First-principles data

1. SiH3N(CH3)2 + Al(CH3)2Cl → SiH2ClN(CH3)2 + AlH(CH3)2 (gas-phase ligand exchange): ωB97M-V//ωB97X-D3(BJ) (remark: not checked against measurements; the saddle lies below the separated products) enthalpy of activation at 298 K (singlet pathway, from separated reactants) 39.8 kJ/mol
2. aqueous [CrCl3(H2O)3], octahedral, quartet: ωB97M-V/SMD//B3LYP-D4 with no outer waters net atomic charge of chromium from intrinsic atomic orbitals 1.33 e, mean q_IAO per Cl ligand -0.61 e, mean IAO fragment charge per aquo ligand 0.17 e, q_IAO(most positive H) 0.442 e, atomic spin population of chromium 2.95
3. dissociation of adsorbed CH3COH into adsorbed CH3CO and H on Rh(111): harmonic transition-state theory on rev-vdW-DF2 (remark: this method missed its lab check on barriers) log10 k_fwd (s⁻¹) at 200 °C 10.0, log10 k_fwd (s⁻¹) at 300 °C 10.5, log10 k_fwd (s⁻¹) at 400 °C 10.9, log10 kb (s⁻¹ per site, unit coverages) at 300 °C 4.9
4. CHCHC(O)CHCHCCH on the (110) surface of molybdenum: rev-vdW-DF2 Bader net charge Q_ads -2.80 e, work function shift on adsorption at 1 adsorbate per 1.12 nm² -0.60 eV, top harmonic vibrational frequency of the adsorbed species 3068 cm^-1
5. bare amorphous InGaZnO4, C atom (bonded to 3 H and Ga; C-Ga 2.01 Å) of intact adsorbed GaMe3, coverage 0.86 per nm²: PBEsol ΔSCF on r2SCAN+rVV10 geometries (remark: its lab check passed, but had no case like this; one small patch, and a learned potential made the glass; at best metastable, as a reacted form is lower) EB(C 1s) (adsorbate-free surface E_vac = 0, calibrated to one experimental line) 289.32 eV
6. Al/Sc-terminated Al3Sc(111) with adsorbed CH3NH2: detailed balance with unit sticking on r2SCAN+rVV10//rev-vdW-DF2 (remark: the same calculation in rev-vdW-DF2 missed its lab check on binding energies) log10(kd/s⁻¹) for desorption at 200 °C 3.9, log10(kd/s⁻¹) for desorption at 300 °C 6.0, log10(kd/s⁻¹) for desorption at 400 °C 7.4
7. Ba5Sn3 [I4/mcm], r2SCAN structure: r2SCAN + SOC (remark: its Fermi surface is small, so slight doping could change this greatly) G/A (ballistic) across (001) 0.0211 ×10¹⁵ S/m², G/A (ballistic) across (100) 0.0460 ×10¹⁵ S/m², G/A (ballistic) across (110) 0.0476 ×10¹⁵ S/m², G/A (ballistic) across (101) 0.0433 ×10¹⁵ S/m², G/A (ballistic) across (111) 0.0458 ×10¹⁵ S/m²
8. first intermediate in the aqueous oxidation of the Si-Si bond of SiH2(OH)-SiH2PH2 (a cluster model of phosphorus-doped silicon) by H2O2, 3 further explicit waters, etchant at 1 mol/L, multistep oxidation; at this point: adduct: ωB97M-V/SMD//B3LYP-D4 Wiberg bond index (WBI) for the Si-Si bond to the departing group 0.89, intrinsic atomic orbital (IAO) charge on the Si center 0.92 e, IAO atomic charge on the departing Si atom 0.30 e
9. SiHCl3 adsorbed on bare Ge(100), with buckled dimers (p(2×2)), coverage 0.78 per nm², reacted: split into SiHCl2 (on Ge) and Cl (on Ge), 1 Si-Cl bond opened: RPBE-D3//r2SCAN+rVV10 (remark: the same calculation in r2SCAN+rVV10 missed its lab check; other products may be lower) E_ads for reactive adsorption from the gas phase (negative if exothermic) -1.35 eV
10. N_O in a-Ga2O3, at an O site with original Ga–O bond lengths of 1.81, 1.89 and 1.90 Å, EF at the CBM, referenced to ½N2 and ½O2: r²SCAN (remark: a learned potential made the glass; not checked against measurements, and a related check on crystals missed; a single hole may be bound too weakly; one site in one model) E_form, charge state 0 4.64 eV
11. HCl-covered hydroxylated monoclinic HfO2(-111) (terminal OH 2.3 nm⁻², bridging OH 2.3 nm⁻², HCl 3.1 nm⁻²), removal of one surface atom as HfCl4(g), 1.31 nm² slab cell: r2SCAN+rVV10 (remark: not checked against measurements; a rebuilt layer, which a real surface needn't reach; an upper bound) energy required for removal at the least strongly held site found, any ligands being taken from the surface 9.19 eV
12. decomposition of adsorbed Ti(CH3CH(CH2)CH3)Br3 into adsorbed TiBr3 and adsorbed CH3CH(CH2)CH3 on the Al-terminated (110) surface of Al3Ti: harmonic transition-state theory on RPBE//rev-vdW-DF2 (remark: the program warned about an electronic state) log10 kb (s⁻¹ per site, unit coverages) at 300 °C 6.6
13. the reaction NH2NH* → NH2N* + H* on N-terminated ε-TaN(10-11): rev-vdW-DF2 (remark: not checked against measurements) surface reaction energy ΔE, each adsorbate in its own cell -0.80 eV
14. Ga-Zn-O in the amorphous phase (Ga:Zn at. ratio 1:5), Zn atom (neighbours O at 1.87, 1.95, 1.96 and 2.01 Å; nearest metal Zn at 2.88 Å; 2.41 Å from the defect) at an O vacancy (charge +1; the missing O was bonded to 4 Zn; nearest metals Zn at 1.8 Å, Zn at 1.9 Å, Zn at 2.4 Å, Zn at 3.0 Å and Zn at 3.1 Å): r²SCAN (remark: a learned potential made the glass; this form is never the stable one in HSE06) local s spin magnetization inside the PAW sphere -0.002 electrons, atomic p spin population (PAW sphere) -0.002 electrons, d contribution to the atomic spin moment inside the PAW sphere 0.005 electrons
15. amorphous SiO2 with 4.1 OH per nm², reaction [C4H7O2]* + Hf(NMe2)4 → NMe2* + [C4H7O2]Hf(NMe2)3 (Hf(NMe2)4 = tetrakis(dimethylamido)hafnium) at a full inhibitor layer of butanoic acid (bound by nPrCOOH + OH* → C4H7O2* + H2O; 3.4 per nm²), less one molecule per cell,, 1.45 nm² cell: r2SCAN+rVV10 (remark: not checked against measurements; one patch of a glass that a learned potential made; the slab has a lower form) E(separated products) − E(separated reactants) -0.46 eV
16. gaseous Ta(CF3)F4⁺, doublet, cation of: tetrafluoro(trifluoromethyl)tantalum: ωB97X-D3(BJ) Hirshfeld spin on each terminal F bound directly to the central Ta 0
17. Sc3GaC [Pm-3m], geometry optimized at the r²SCAN level: LAK (remark: its Fermi surface is small, so slight doping could change this greatly) G/A (ballistic) across (001) 0.0405 ×10¹⁵ S/m², G/A (ballistic) across (110) 0.0368 ×10¹⁵ S/m², G/A (ballistic) across (111) 0.0375 ×10¹⁵ S/m²
18. Si–H bond cleavage in the silicon cluster model SiH(SiH3)2-H by HF2⁻ in aqueous solution, 2 additional explicit H₂O, etchant at 1 mol L⁻¹, associative reaction path: PBE0-D3(BJ)/SMD//B3LYP-D4 (remark: this method missed its lab check) overall free-energy barrier ΔG‡ (25 °C, largest climb from the reactants or any earlier minimum) 78.4 kJ/mol, log10(k_Eyring/s⁻¹) per bond at 25 °C with 1 mol/L etchant -0.9
19. vapor-phase elimination of atomic Cl from HfCl2Br2 to give HfClBr2: ωB97M-V//ωB97X-D3(BJ) (remark: not checked against measurements) bond strength (BDE, 0 K) 5.21 eV
20. Σ27 (552)[1-10] symmetric tilt grain boundary in CsCl-type NiAl: GGA-PBEsol (remark: not checked against measurements) excess energy of the grain boundary per unit area 1.301 J m⁻²
21. FeF2(CO)2 → FeF2(CO) + CO (gas phase): PBE0-D3(BJ)//ωB97X-D3(BJ) (remark: not checked against measurements) bond strength (BDE, 0 K) 0.54 eV
22. Si(100)-(2×1), with one Br on each dimer atom, band of the Si-Br stretch of Br bonded to Si (mixed with the motion of the slab's own bonds; 8 modes per cell), 1.2 nm² cell: rev-vdW-DF2 (remark: less sure, as it couples to atoms that were held) intensity-weighted centroid of the harmonic frequencies 456 cm^-1
23. Langmuir–Hinshelwood step cyclo[CCCH2CHCCHCH2CH](a) + O(a) → cyclo[CCCH2CHCCCH2CH](a) + OH(a) over Ir(111): harmonic transition-state theory on rev-vdW-DF2 (remark: this method missed its lab check on barriers; a much lower path may exist) 200 °C forward rate constant per site at unit coverages, log10(k/s⁻¹) -1.0, 300 °C forward rate constant per site at unit coverages, log10(k/s⁻¹) 1.5, 400 °C forward rate constant per site at unit coverages, log10(k/s⁻¹) 3.3, log10 kb (s⁻¹ per site, unit coverages) at 300 °C 2.6
24. YZnGa [P63/mmc], r2SCAN structure: r2SCAN + Boltzmann transport with a constant mean free path (remark: this method missed its lab check; a component's sign depends on the scattering that is assumed; the bands' parts of the mean Hall coefficient nearly cancel, so unequal scattering could change even its sign) normal Hall coefficient at 295 K (low field along a, negative for n-type conduction) 1.10 ×10⁻¹⁰ m³/C, ordinary Hall coefficient R0 in the low-field limit (T = 295 K, H ∥ c, negative for electrons) -1.08 ×10⁻¹⁰ m³/C, low-field ordinary Hall constant at 295 K, averaged over field directions (positive if hole-like) 0.376 ×10⁻¹⁰ m³/C